First-principles data

BaAu<sub>2</sub>SnSe<sub>4</sub> (C222<sub>1</sub>, orthorhombic) by r2SCAN+rVV10 -> gold electric field gradient (V<sub>zz</sub>) -41.2 ×10²¹ V/m², η<sub>Q</sub>(Au) 0.20